First-principles data

DD-PBE0 on HSE06 geometries predicts that a Ge-for-Al substitution in α-Al2O3 (R-3c) (charge -2, spin 1/2, about C3 symmetry, nucleus: Al with 6 O at 1.84 to 2.00 Å, 4.52 Å from the atom with the most spin, mean of 3 alike) (remark: this charge is never the stable one; the isotropic part lacks core polarization) has an isotropic ²⁷Al hyperfine coupling a of 5.38 MHz and an axial ²⁷Al hyperfine coupling b (A∥ = a + 2b) of 0.56 MHz.